Calculated properties

Compound & System & Functional & Remark & s-projected atomic spin population (PAW sphere) [electrons] & Spin-up minus spin-down p occupancy of the atom's PAW sphere [electrons] & Atomic d spin population ρ$_{d}$ within the PAW radius [electrons] \\
\hline
amorphous InGaZnO4 (cooled at 270 K/ps) & In atom (neighbours O at 2.06, 2.12, 2.15 and 2.16 Å; nearest metal Zn at 2.82 Å; 2.1 Å from the defect) at an O vacancy holding one H (charge 0; as H on metal; the missing O was bonded to 1 In, 1 Ga and 1 Zn; nearest metals Zn at 1.7 Å, In at 2.1 Å, Ga at 2.5 Å, Zn at 3.2 Å and Zn at 3.5 Å) & HSE06 on r2SCAN geometries & a learned potential made the glass; this form is never the stable one in HSE06 & 0.044 & 0.046 & 0.024 \\